Computed values

crystal & system & method & remark & critical recoil energy [eV] & recoil-threshold to frozen-atom-removal energy ratio \\
\hline
amorphous HfO2 with 6.7 OH per nm², then modified (added HF: 6.7 per nm²) & recoil ejection of H2O from the surface, kick along the outward normal to the group H2O as a whole, which has no covalent bonds to the surface and whose H is outermost, 1.19 nm² cell at 0 K & r2SCAN molecular dynamics & not checked against measurements; may be off, as the trajectory didn't conserve energy well; a learned potential made the glass; the threshold for a recoil of one of its atoms alone could be quite different & 0.991 & 0.93 \\